{"compound": "cubic ordered Sn0.5Ge0.5", "space_group": "No. 216", "system": "neutral native tin interstitial (Sn_i), 32-site supercell", "method": "PBEsol", "density of states within about 0.4 eV of the Fermi energy [states/eV per atom]": 0.236}
{"compound": "rock-salt ScAs", "space_group": "Fm-3m", "method": "PBEsol", "density of states within about 0.4 eV of the Fermi energy [states/eV per atom]": 0.149}
{"compound": "monoclinic PtPd2NiGe4", "space_group": "No. 6", "system": "arsenic substitutional on germanium (AsGe) (next to 2 Ni, 3 Pd and 1 Pt), 25% As doping", "method": "LDA", "density of states within about 0.4 eV of the Fermi energy [states/eV per atom]": 0.391}
{"compound": "rhombohedral ordered Hf0.5Zr0.5C", "space_group": "No. 166", "method": "r2SCAN", "remark": "doubtful", "density of states within about 0.4 eV of the Fermi energy [states/eV per atom]": 0.123}
{"compound": "orthorhombic VWN2", "space_group": "No. 25", "system": "molybdenum substitutional on tungsten (Mo_W), 1/8 substitution", "method": "PBEsol", "density of states within about 0.4 eV of the Fermi energy [states/eV per atom]": 0.441}
{"compound": "rhombohedral ordered Zr0.5Ti0.5N", "space_group": "No. 166", "method": "optB86b-vdW", "density of states within about 0.4 eV of the Fermi energy [states/eV per atom]": 0.373}
{"compound": "trigonal Zr2CN", "space_group": "No. 164", "system": "chlorine substitutional on carbon (ClC) (site 2 of 2), 1/9 substitution", "method": "LDA", "density of states within about 0.4 eV of the Fermi energy [states/eV per atom]": 0.283}
{"compound": "rhombohedral Ti3NbCN3", "space_group": "No. 160", "system": "manganese substitutional on titanium (MnTi) (site 1 of 3), 1/12 substitution", "method": "PBEsol", "density of states within about 0.4 eV of the Fermi energy [states/eV per atom]": 0.427, "spin polarization near EF [%]": 10.40}
{"compound": "CoNiSi4", "space_group": "R-3m", "method": "rev-vdW-DF2", "density of states within about 0.4 eV of the Fermi energy [states/eV per atom]": 0.193}
{"compound": "GeSi3C3Sn", "space_group": "Pmm2", "method": "PBE+D3(BJ)", "density of states within about 0.4 eV of the Fermi energy [states/eV per atom]": 0.140}
{"compound": "tetragonal InGa2AsP2", "space_group": "No. 99", "method": "r2SCAN", "density of states within about 0.4 eV of the Fermi energy [states/eV per atom]": 0.338}
{"compound": "rhombohedral CoNiO2", "space_group": "No. 166", "system": "fluorine substitutional on oxygen (FO), 25% F doping", "method": "r2SCAN", "remark": "not the ground state; doubtful", "density of states within about 0.4 eV of the Fermi energy [states/eV per atom]": 0.455, "spin polarization near EF [%]": -97.55, "total magnetization of the cell [μ_B]": 9.026, "max. atomic spin moment ms [μ_B]": 2.521}